HfSiO4 in I41/amd, Nb on Si's site by DD-RSH-CAM (remark: a further charge may be stable; this method missed its lab check) → highest stable charge 1 e
galena (PbS) in Fm-3m, As on Pb's site by r2SCAN+rVV10 with HSE06 band edges (remark: this method missed its lab check) → highest stable charge 1 e, lowest stable charge 0.00 e
ordered Mg₀.₇₅Cd₀.₂₅Te in P-43m, cubic, Ge replacing Cd, atomically ordered alloy by DD-RSH-CAM → highest stable charge 2 e, lowest stable charge -1 e
ordered Hf₀.₅Zr₀.₅O₂ in P-1, triclinic, interstitial Pd atom, atomically ordered alloy by r2SCAN with HSE06 band edges (remark: a lower state may be missing) → highest stable charge 3 e